Computed values

WMo2TiTe8 (Pmm2), +3% isotropic strain within the (010) plane by rev-vdW-DF2 -> volume 27 Å³/atom